Formula	Space group	Case	Theory	Remark	Conduction band minimum below the vacuum level [eV]	measured
ordered Sn0.25Si0.75 (010) surface	#44	13.2-Å-thick slab passivated with hydrogen	HSE06	-	3.75	-
Li2HCl (11-20) surface	#166	5.0 Å slab	r²SCAN	-	1.33	-
Sn2S2SeTe	Pm	sheet, 1 layer	HSE06+D3(BJ)	doubtful	5.54	-
Li2O	P42/mnm	(100) surface, 10.7 Å film	r²SCAN	-	0.80	-
silver tetrachloroaurate	-	2D sheet	r2SCAN+D3(BJ)-ATM	-	5.77	-
SrCaHgAs2 (110) surface	#36	12.7 Å slab	HSE06	-	2.32	-
CoTeBr	C2/m	sheet, 5 layers	rVV10	-	4.73	-
YAsSe (010) surface	#62	3.9 Å slab	vdW-DF	-	4.85	-
ordered TlBr0.8I0.2 (100) surface	#12	13.5 Å slab	AM05	-	2.77	-
Hf2TiS5Se	#8	2D sheet, 2-layer slab	HSE06+D3	-	5.25	-
cubic cadmium(II) selenide (110) surface	#216	4.3 Å slab	GGA-PBEsol	-	3.83	CdSe (hexagonal, P63mc): electron affinity 4.95 eV
K2LaReN4	I-4	(100) surface, 9.1 Å film	r²SCAN	-	2.53	-